Simulation summary

r2SCAN+rVV10 gives N₂O adsorbate on hexagonal La₂O₃(0001) bearing 10.0 OH per nm² from hydroxylation (coverage 0.83 per nm², intact) (remark: one of several forms of this termination; the surface is metastable, as it has a lower form) a shortest bond from adsorbate N to surface La of 3.18 Å, a largest change in N-N bond length on adsorption of -0.001 Å and a largest change in N-O bond length on adsorption of 0.000 Å.